First-principles data

compound, space group, case, functional, "shortest In-N distance (among the unstrained crystal's neighbours, at the highest stress) [Å]", "longest In-N distance (among the unstrained crystal's neighbours, at the highest stress) [Å]"
InN (indium nitride), No. 186, "B4 structure, fully relaxed (pure) shear in the (10-10)[-12-10] system", r2SCAN meta-GGA, 2.16, 2.19